Calculated properties

OH-terminated a-SiO2, 4.1 OH/nm², etch step (*O)2Si(OH)2 + HF(g) + NH3(g) → (*O)SiF(OH)2 + *OH + NH3(g) (HF breaking the Si-O back bond, with NH3 as the proton's relay), at a site where one Si atom starts bonded to O at 1.60, O at 1.63, O at 1.64, O at 1.64 Å, 1.45 nm² cell; RPBE//r2SCAN+rVV10 (remark: not checked against measurements; a better way to the gas may need less; one patch of a glass that a learned potential made; one site of one small amorphous model; the surface is metastable, as it has a lower form); desorption energy of the product molecule 0.32 eV
TiAl (space group P4/mmm), L10 structure, in shear on (001) along [110], other stresses relaxed; RPBE (remark: not checked against measurements; in r2SCAN an instability sets in before the peak); engineering shear strain at peak shear stress 24.5 %
silicon, Te–Zn complex (Te_Si–Zn_Si), charge +1, spin 1/2, about Cs symmetry, nucleus: Si with 1 Zn at 2.32 Å and 3 Si at 2.34 Å, 4.04 Å from the atom with the most spin; hybrid DFT (HSE06) (remark: probably depends on the cell's size); integrated spin magnetization in the atom's Voronoi volume 0.005 electrons; l = 0 projected spin population in the atom's PAW sphere -0.001 electrons; net p-electron spin within the atom's projector augmented-wave sphere 0.001 electrons; d-projected spin magnetization within the atom's PAW sphere 0.002 electrons
the gas-phase protolysis ScClF2 + HF → ScF3 + HCl; PW6B95-D3(BJ)//ωB97X-D3(BJ) (remark: the same calculation in ωB97M-V missed its lab check on transition metals' reaction enthalpies); ΔH of reaction at 298 K -15.2 kJ/mol
intermetallic OsAl (space group Pm-3m), Zr diffusion by exchange with a vacancy, on Al's site, paired with a vacancy of Al; PBEsol on r2SCAN geometries (remark: not checked against measurements; an upper bound; activation energies built on it missed their lab check); 3D migration barrier 4.04 eV; highest transition-state energy among the impurity hops, referenced to the ground-state impurity–vacancy complex 4.02 eV
amorphous indium gallium zinc oxide with an atomic ratio of In:Ga:Zn = 1:4:1, O atom (bonded to 1 In and 2 Ga; 3.64 Å from the defect) at interstitial H (charge -1; as a hydroxyl; nearest metals Ga at 2.3 Å, Zn at 2.6 Å, Ga at 2.6 Å, In at 2.8 Å and Zn at 2.9 Å); HSE06 on r2SCAN geometries (remark: such values missed their lab check; a learned potential made the glass; metals trap two of the electrons, and in HSE06 such forms are almost never as stable as charge +1; includes a lasting rearrangement of the glass); C_Q(¹⁷O) 4.67 MHz
the reaction Rh(CH2CHCH2)3* → Rh(CH2CHCH2)2* + CH2CHCH2* on Rh(211) precovered with 2.2 CH2CHCH2 per nm², 1.78 nm² cell; harmonic transition-state theory on r2SCAN+rVV10//rev-vdW-DF2 (remark: the same calculation in rev-vdW-DF2 missed its lab check on clean surfaces' barriers; no saddle, as the path falls straight to the products; the slab's lower magnetic state isn't used; may be too fast, as any rise to the separated fragments isn't counted); log10(k1/s⁻¹), forward step, T = 200 °C 12.2; log10(k1/s⁻¹), forward step, T = 300 °C 12.3; log10(k1/s⁻¹), forward step, T = 400 °C 12.4; log10 of the unblocked reaction probability per gas-surface encounter at 300 °C (no blocking by the layer) 0.0
Ge(110) with a single hydrogen atom chemisorbed on each first-layer germanium atom, etch step F2(g) → F (on a further Ge) + F (on a further H), with the surface's Ge-Ge and Ge-H parted, which frees HF, with the surface's Ge-Ge formed (the first reaction of F2 near the Ge-Ge back bond of (*Ge)(*GeH)GeF2; once the site has reacted with 1 HF), 1.36 nm² cell; r2SCAN+rVV10 (remark: not checked against measurements); energy change on adsorption of the intact reactant (negative if bound) -0.14 eV; energy of reaction (infinitely separated reactants to product) -5.52 eV
decomposition of NiCl2* to NiCl* + Cl* over silicon-terminated NiSi2(111) with preadsorbed iodine (6.1 atoms/nm²), 1.15 nm² cell; r2SCAN+rVV10//rev-vdW-DF2 (remark: the same calculation in rev-vdW-DF2 missed its lab check on clean surfaces' barriers; an adsorbed state may be short-lived; further bonds break past the saddle); reverse reaction barrier with respect to separately adsorbed products 0.43 eV
single Nb atom on freestanding 1H-MoTe2 monolayer with one Te vacancy in the top Te layer; HSE06+rVV10 on r2SCAN+rVV10 geometries (remark: the same calculation in r2SCAN+rVV10 missed its lab check); E_sheet + E_free atom − E_sheet+atom at the most stable site 6.57 eV; ΔE_min (ref. adatom on pristine sheet) -4.26 eV
hydroxylated (001) surface of monoclinic HfO2 with 7.6 bridging OH groups per nm², surface Hf atom (bonded to 6 O, and to O of the adsorbate; 1.1 Å below the adsorbate-free surface's top heavy atom) beside intact adsorbed EtOH, coverage 0.95 per nm²; r2SCAN+rVV10; length of the shortest hafnium–oxygen bond 1.98 angstrom; maximum Hf–O bond length 2.25 angstrom; Hf(surface)-O(adsorbate) bond distance 2.35 angstrom
V_Si near the SiO2/4H-SiC(1-100) interface, 2.8 Å into the 4H-SiC from interface 1, at a site bonded to 4 C; HISS (remark: one site in one model; the same calculation in HSE06 missed its lab check); effective electron correlation energy, U_eff, of the defect in charge state -2 0.58 eV; effective electron correlation energy, U_eff, of the defect in charge state -3 0.71 eV
reaction Ru(dmbd)(CO)3* → Ru(CO)3* + dmbd* on Al-terminated RuAl(100) precovered with 1.9 CH3CH(CH2)CH3 per nm², 1.61 nm² cell, dmbd: 2,3-dimethylbutadiene; rev-vdW-DF2 (remark: this method missed its lab check on clean surfaces' barriers; DFT didn't follow the whole path; the clean surface's value is doubtful); transition-state energy relative to that on the clean surface, both referenced to the gas phase -0.16 eV
OH adsorbed on GaAs(110), with one OH on each top Ga and one H on each top As, coverage 0.74 per nm², intact; r2SCAN+rVV10 (remark: the surface is metastable, as it has a lower form; at best metastable, as a reacted form is lower in r2SCAN+rVV10; a bond of the surface opens); min. d(O–Ga), adsorbate O to surface Ga 1.85 angstrom; H-bond distance (shortest), adsorbate O-H donor, H···O acceptor 1.85 angstrom; largest-magnitude change in O-H bond length on adsorption (signed) 0.011 angstrom
hafnon (hafnium silicate), Ti–H complex (Ti_Hf–H_i), charge 0, spin 1/2, about C1 symmetry, nucleus: O with 1 Si at 1.62 Å, 1 Hf at 2.11 Å and 1 Ti at 2.17 Å, 2.17 Å from the atom with the most spin; DD-PBE0 on HSE06 geometries; a_iso(¹⁷O) 2.32 MHz; ¹⁷O dipolar hyperfine coupling T (A∥ = a_iso + 2T) -0.69 MHz; integrated spin magnetization in the atom's Voronoi volume 0.000 electrons
MoP (space group P-6m2), Pt on Mo's site; RPBE on r2SCAN geometries (remark: not checked against measurements); solution energy of Pt relative to bulk Pt and bulk Mo 2.01 eV
gas-phase protolysis Ru(MeCp)2 + N2H4 → Ru(NH2NH)(MeCp) + MeCpH, MeCpH: 1-methylcyclopentadiene; transition-state theory with Eckart tunneling on PW6B95-D3(BJ)//ωB97X-D3(BJ) (remark: the same calculation in ωB97M-V missed its lab check on rates; part of the path wasn't followed, so the barrier may be higher); log10 of the bimolecular rate constant in cm³/(molecule·s) at 100 °C (high-pressure limit) -43.3; log10 of the bimolecular rate constant in cm³/(molecule·s) at 200 °C (high-pressure limit) -37.3; log10 of the bimolecular rate constant in cm³/(molecule·s) at 300 °C (high-pressure limit) -33.3; log10 of the bimolecular rate constant in cm³/(molecule·s) at 400 °C (high-pressure limit) -30.4
(0001)-oriented α-Al2O3 with its surface hydroxylated to 15.3 bridging OH per nm², O atom (in CH3AlClO3; bonded to O and Al; accepting an H bond from O) of the adsorbed product of the step O-AlMeCl* + O3 → O-AlCl(OOOMe)* (earlier: AlMe2Cl monomer binds at O-H and loses Me as CH4), coverage 0.73 per nm²; r2SCAN ΔSCF on r2SCAN+rVV10 geometries (remark: its lab check passed, but had no case like this; the product may have lower forms; less sure, as electrons probably drifted into a level that the hole pulls down); O 1s BE (vs. E_vac of the adsorbate-free surface, one-point calibration to experiment) 536.10 eV; O 1s BE shift from the substrate signal 1.86 eV; core-hole screening contribution to the O 1s BE shift relative to the substrate signal 0.14 eV
Si DB with Si_2O backbonding near the HfO2/Si(001) interface, 0.6 Å into the Si from interface 2, the lower (001) face of Si against HfO2, total charge 0, reaction: among the atoms of Si• + HF, a step that breaks Hf-F and O-Hf and forms Si-F; HISS + transition-state theory with a kT/h prefactor (remark: one path at one site in one model; a more direct path may be much lower; the reactants have a lower arrangement; not checked against measurements); log₁₀(kf / s⁻¹) at 125 °C 6.0; log₁₀(kf / s⁻¹) at 400 °C 9.0
rhombohedral lanthanum aluminate, Mo-for-Al substitution; DFT (r2SCAN); molybdenum Bader net charge at a total defect charge of +3 2.87 e; molybdenum Bader net charge at a total defect charge of +2 2.59 e; molybdenum Bader net charge at a total defect charge of +1 2.27 e; molybdenum Bader net charge at a total defect charge of 0 1.92 e; molybdenum Bader net charge at a total defect charge of -1 1.57 e
amorphous indium gallium zinc oxide with an atomic ratio of In:Ga:Zn = 3:2:1, In atom (bonded to 5 O and 1 H; to 6 O without the defect; 2.26 Å from the defect) at an O vacancy holding one H (charge +1; as H on metal; the missing O was bonded to 2 In, 1 Ga and 1 Zn; nearest metals Ga at 1.9 Å, Zn at 2.1 Å, In at 2.3 Å, In at 2.7 Å and In at 3.2 Å); DFT (r2SCAN) (remark: such values missed their lab check, which had only other elements; a learned potential made the glass); QCC C_Q for In-115 294 MHz; asymmetry parameter of the nuclear quadrupole interaction 0.17
cubic indium oxide, Ti–O complex (Ti_In–O_i), charge +2, C1 symmetry, local vibrational mode: the only one found about its light atoms, mainly a stretch of O-O; RPBE at r2SCAN's lattice (remark: its lab check passed, but had no case like this; further local modes may be missing); ν_harm 986 1/cm
bare In0.5Ga0.5As(110), F atom (bonded to In of the surface) of reacted SF6 (split into F3S (with no bond to the surface), F (on In), F (on As) and F (on Ga)), coverage 0.69 per nm²; HSE06 ΔSCF on r2SCAN+rVV10 geometries (remark: not checked against measurements; the alloy is an ordered stand-in; other products may be lower); F 1s binding energy shift relative to F bonded to S in gas-phase SF6 -5.80 eV
molybdenum (space group Im-3m), pair of substitutional tantalum (replacing molybdenum) and interstitial carbon atoms, 108-site supercell; PBEsol on rescaled r2SCAN geometries (remark: not checked against measurements; only an order of magnitude, with no vibrational entropy); log₁₀ K_pair at 100 °C (dilute-limit equilibrium ratio of pair concentration to the product of isolated-solute concentrations, all per host atom) 2.6; log₁₀ K_pair at 400 °C (dilute-limit equilibrium ratio of pair concentration to the product of isolated-solute concentrations, all per host atom) 1.8
polar Pca2₁ orthorhombic ZrO2, clamped to the polar phase's (101) plane at 0% biaxial strain, in its own lowest orientation; r2SCAN+rVV10; cell volume normalised by the number of cation sites 33.89 Å^3; in-plane film stress, averaged over the two in-plane directions (tensile > 0) 0.0 GPa
CuAu-ordered GaAlAs2 (space group P-4m2), Br on As's site, an ordered alloy; DD-RSH-CAM; nearest-neighbour Br–Al distance, charge state +2 2.62 angstrom; displacement of Br from the lattice site in charge state +2 0.08 angstrom; nearest-neighbour Br–Al distance, charge state +1 2.56 angstrom; displacement of Br from the lattice site in charge state +1 0.10 angstrom; nearest-neighbour Br–Al distance, charge state 0 2.55 angstrom; displacement of Br from the lattice site in charge state 0 0.10 angstrom
tungsten, Nb–vacancy complex (Nb_W–V_W), in the lowest form on its migration path; RPBE (remark: the same calculation in PBEsol missed its lab check); minimum principal component of the elastic dipole tensor (positive = expansive) -7.7 eV; intermediate principal elastic dipole component (sign convention: positive = expansive) -5.9 eV; highest principal component of the elastic dipole tensor, P_max (positive for expansion of the host) -5.9 eV
dissociation of adsorbed SiHCl3 into adsorbed SiCl3 and adsorbed H on Ni-terminated δ-Ni2Si(100), axes ordered b < a < c, at a PF3 precoverage of 2.9 nm⁻², 1.05 nm² cell; rev-vdW-DF2 (remark: not checked against measurements; the layer rearranges into a higher form than its reference, and a lower one may exist; an adsorbed state may be short-lived; it may split as it lands); ΔE_rxn (species adsorbed separately) -0.53 eV
CN adsorbed on Al/Co-terminated CoAl(110) precovered with 6.6 Al(CH3) per nm², 0.91 nm² cell; rev-vdW-DF2 (remark: the program warned about an electronic state); net charge of the adsorbed species by Bader analysis -1.04 e; ΔΦ (after minus before adsorption) 0.06 eV; harmonic ν_max of the adsorbate 1804 1/cm
beta-gallium oxide (space group C2/m), Fe-for-Ga substitution, charge -1, spin 2, on the Ga site with 6 O at a mean 2.00 Å, about Cs symmetry, nucleus: Ga with 6 O at 1.95 to 2.10 Å, 3.11 Å from the atom with the most spin, mean of 2 alike; hybrid DFT (HSE06) (remark: the isotropic part lacks core polarization); isotropic hf interaction constant a of ⁶⁹Ga 2.84 MHz; axial hyperfine coupling constant b of ⁶⁹Ga (with A∥ = a + 2b) 0.60 MHz
bare Ir(111), C atom (bonded to 2 H, N and C) of intact adsorbed HNEtMe, coverage 0.98 per nm²; PBEsol ΔSCF on r2SCAN+rVV10 geometries (remark: its lab check passed, but had no case like this); EB(C 1s) (EF = 0, calibrated to one experimental line) 285.45 eV
amorphous indium gallium zinc oxide with an atomic ratio of In:Ga:Zn = 2:1:3, O atom (of a hydroxyl; neighbours Zn at 2.06 Å (which has 4 O), Zn at 2.07 Å (4 O), In at 2.27 Å (5 O); H at 0.967 Å; 0.97 Å from the defect) at an O vacancy holding two H (charge +2; as one H on metal and a hydroxyl; the missing O was bonded to 3 In and 1 Zn; nearest metals In at 2.1 Å, In at 2.1 Å, Zn at 2.5 Å, In at 2.6 Å and Zn at 3.2 Å); HSE06 ΔSCF on r2SCAN geometries (remark: a learned potential made the glass; without the cell's charged background, about 0.2 eV higher per unit of positive charge); oxygen 1s core-level binding energy minus its mean value in the film without defects 1.91 eV